When ordered Ge0.5Si0.5O2 (space group Cmmm) is calculated with r²SCAN, the formation energy from the elements is -2.37 eV atom⁻¹. We ran HSE on Zr2AgGa (space group P4/mmm) and found that its formation energy from the elements is -0.31 eV atom⁻¹. We ran optB88-vdW on Hf2Co (space group P-3m1) and found that its formation energy from the elements is -0.07 eV atom⁻¹. We ran r²SCAN on Mg6S2Te3Se (space group Cm) and found that its formation energy from the elements is -1.27 eV atom⁻¹. When VAgGa (space group P4/nmm) is calculated with r²SCAN, the formation energy from the elements is -0.11 eV atom⁻¹. We ran PBEsol+D3 on ordered Mg0.25Zn0.75Se0.5Te0.5 (space group P3m1) (remark: doubtful: it includes the strain energy of another functional's geometry) and found that its formation energy from the elements is -0.55 eV atom⁻¹. When PbSe2 (space group Fd-3m) is calculated with HSE, the formation energy from the elements is -0.02 eV atom⁻¹. We ran PET-MAD-S 1.6 (machine-learned potential) on TiTaSb (space group I4/mmm) and found that its formation energy from the elements is -0.37 eV atom⁻¹. We ran GGA-PBEsol on W3VGeSi7 (space group P4mm) and found that its formation energy from the elements is -0.43 eV atom⁻¹. When AuBiO2 (space group C2/m) is calculated with GGA-PBEsol, the formation energy from the elements is -0.73 eV atom⁻¹. We ran SevenNet-l3i5 (machine-learned potential) on Cd2OTe (space group I-42d) and found that its formation energy from the elements is -0.66 eV atom⁻¹. We ran HSE on ordered NiAl0.75In1.25 (space group P-43m) and found that its formation energy from the elements is -0.25 eV atom⁻¹. When Ga2Al2BP5 (space group R3m) is calculated with MS0 (remark: doubtful: it includes the strain energy of another functional's geometry), the formation energy from the elements is -0.44 eV atom⁻¹. We ran HSE06+D3(BJ) on TiPt2Se3Te3 (space group P3m1) and found that its formation energy from the elements is -0.58 eV atom⁻¹. When pyrophyllite dehydroxylate (Al2Si4O11) is calculated with HSE06+D3(BJ), the formation energy from the elements is -2.97 eV atom⁻¹. When CsAgTe (space group P4/nmm) is calculated with PET-OMAD-S (machine-learned potential), the formation energy from the elements is -0.60 eV atom⁻¹. When Ba2Fe2Rh2BiAs3 (space group C2) is calculated with MS-B86bl, the formation energy from the elements is -0.52 eV atom⁻¹. We ran r2SCAN+rVV10 on Mn3Co4Zn (space group R-3m) and found that its formation energy from the elements is -0.09 eV atom⁻¹. When ZrTi4NbN6 (space group P3m1) is calculated with optB88-vdW (remark: doubtful: it includes the strain energy of another functional's geometry), the formation energy from the elements is -1.79 eV atom⁻¹. We ran MACE-MPA-0+D3(BJ) (machine-learned potential) on Ga6NP4As (space group R3) and found that its formation energy from the elements is -0.34 eV atom⁻¹. We ran GGA-PBEsol on SrScSb (space group P4/nmm) and found that its formation energy from the elements is -0.82 eV atom⁻¹. We ran r²SCAN on In3AlN3As (space group Cm) and found that its formation energy from the elements is -0.30 eV atom⁻¹. We ran r2SCAN+D3(BJ) on InGa2S2Se (space group Cm) and found that its formation energy from the elements is -0.70 eV atom⁻¹. We ran GGA-PBEsol on scheelite-type YVO4 and found that its formation energy from the elements is -3.10 eV atom⁻¹.